First-principles data

formula & system & theory & remark & result \\
\hline
Si$_{0.5}$Ge$_{0.5}$(100)-(2 × 1) with singly H-capped dimer atoms and 6.5 × 10¹⁴ cm⁻² of H replaced by Cl & recoil ejection of GeCl from the surface, kick along the outward normal to the group GeCl as a whole, which has 3 Ge-Si bonds to the surface and whose Ge lies 2.09 Å below the highest atom, 1.22 nm² cell at 0 K & RPBE on r2SCAN geometries & not checked against measurements & frozen-atom removal energy (to take neutral GeCl far away with every atom frozen) 4.48 eV \\
HCl-modified Ge(100) (3.1 HCl nm⁻² added to the bare p(2×2) buckled-dimer surface) & recoil ejection of GeCl from the surface, kick along the outward normal to the group GeCl as a whole, which has 3 Ge-Ge bonds to the surface and whose Ge lies 2.03 Å below the highest atom, 1.28 nm² cell at 0 K & RPBE on r2SCAN geometries & the same calculation in r2SCAN missed its lab check on differences between elements' cohesive energies & frozen-atom removal energy (to take neutral GeCl far away with every atom frozen) 4.12 eV \\
H-covered Si(111) (one H on each first-layer Si) after incorporating 1.7 HF units per nm² of surface & recoil ejection of H from the surface, kick along the outward normal to the H atom, which has 1 H-Si bond to the surface and is outermost, 1.15 nm² cell at 0 K & PBEsol on r2SCAN geometries & the same calculation in r2SCAN missed its lab check on differences between elements' cohesive energies & frozen-atom removal energy (to take neutral H far away with every atom frozen) 3.86 eV \\
Cl-modified Mo(100) (5.1 Cl nm⁻² added to the bare surface) & recoil ejection of Cl from the surface, kick along the outward normal to the Cl atom, which has 2 Cl-Mo bonds to the surface and is outermost, 0.79 nm² cell at 0 K & r2SCAN+rVV10 on r2SCAN geometries & the same calculation in r2SCAN missed its lab check on differences between elements' cohesive energies & frozen-atom removal energy (to take neutral Cl far away with every atom frozen) 4.80 eV \\